DFT results

HSE06 predicts that the Moᵢ defect in alpha-Al₂O₃ (charge +1, spin 1/2, about Ci symmetry, nucleus: Mo with 6 O at 2.12 to 2.14 Å and 2 Al at 2.26 Å, part of the defect and with the most spin) (remark: not checked against measurements) has a ⁹⁵Mo quadrupolar coupling constant C_Q of -6.86 MHz and an EFG asymmetry parameter η of 0.20.
r2SCAN on HSE06 geometries gives Mo on Si's site in 4H-SiC [P63mc] (4H polytype, charge +1, spin 1/2, on the quasi-cubic site of Si, about Cs symmetry, nucleus: Mo with 4 C at 1.97 to 2.01 Å, part of the defect and with the most spin) (remark: not checked against measurements) a ⁹⁵Mo quadrupolar coupling constant C_Q of -4.79 MHz.